PET-OMat-S (machine-learned potential) run on Co2RuScC (P4/mmm, no. 123), +1% isotropic strain within the (001) plane finished: lowest Γ-point phonon frequency excluding acoustic modes (imaginary reported as negative) = 147.4 cm⁻¹
r2SCAN run on Ge2SiC (P-4m2), at 6 GPa finished: calculated Eg = 0.00 eV
OFR2 run on Ti2N2O (I4/mmm) finished: cell volume per atom = 14.0 Å³ per atom
PET-MAD-S 1.6 (machine-learned potential) run on Fr2KLaI6 (Fm-3m) finished: cell volume per atom = 55.5 Å³ per atom
HSE06 run on AgTlSiSe4 (I-4) finished: cell volume per atom = 26.7 Å³ per atom
DD-RSH-CAM run on Zn4S2SeTe (I-4, no. 82) finished: calculated Eg = 3.00 eV
HSE06 run on ZnO (zinc monoxide), -2% isotropic strain within the (10-10) plane finished: calculated Eg = 2.52 eV; vs observed: unstrained ZnO (wurtzite, P63mc): band gap = 3.2 eV
HSE06 run on Sn4PbS2Se3 (Imm2) finished: formation energy per atom = -0.42 eV/atom
PBEsol run on ordered Cd0.2Zn0.8O (R3m, no. 160), +2% isotropic strain within the (0001) plane finished: strain energy per atom = 6.090 meV atom⁻¹, avg. in-plane stress (+ = tension) = 3.856 GPa
LDA run on Bi2Sc6PS3 (C2/m, no. 12) finished: DOS within ~0.4 eV of EF = 0.441 states/eV per atom
HSE06 run on La2Cu2Al5Ga (Amm2) finished: formation energy per atom = -0.57 eV/atom
PBEsol run on V2Zn3CaO8 (R-3m, no. 166) finished: magnetic moment per atom = 0.14 μB/atom
r2SCAN run on HfNi2Si2 (I4/mmm) (remark: without LO-TO splitting) finished: top zone-centre optical mode = 516 cm⁻¹
r2SCAN run on L10 IrV, under +3.6% shear between [110] and [001] finished: DOS within ~0.2 eV of EF = 1.035 states/eV per atom, average band velocity magnitude at EF = 4.545 10⁵ m/s, strain energy per atom = 8.885 meV atom⁻¹, shear stress = 5.686 GPa
HSE06 run on PtN2 (platinum dinitride) (Pa-3, no. 205), +2.4% isotropic strain within the (001) plane finished: calculated lowest direct bandgap = 1.954 eV
HSE06 run on Nb2MoS6 (R-3, no. 148) (remark: doubtful: it includes the strain energy of another functional's geometry) finished: formation energy per atom = -0.91 eV/atom